compound & symmetry & functional & remark & HSE06 intrinsic SHC for a spin current polarized along its flow direction [ħ/e S/cm] \\
\hline
orthorhombic Mg$_{8}$Ag & #63 & HSE06, intrinsic part, bands filled at 300 K & two meshes differ by 47 & 48 \\